{"compound": "α-cristobalite SiO2(101) with 4.9 single silanols per nm²", "system": "reaction O-H* + SiMe3(NMe2) + NH3 → O-SiMe3* + HNMe2 + NH3 (first ligand exchange), 1.63 nm² cell", "method": "rev-vdW-DF2//r2SCAN+rVV10", "remark": "r2SCAN+rVV10 missed its lab check on barriers; the saddle covers only part of the step", "activation barrier (largest rise from a minimum to a saddle) [eV]": 0.95, "transition-state energy (relative to the separated reactants) [eV]": -0.60, "reverse barrier (largest rise from a minimum to a saddle) [eV]": 1.49}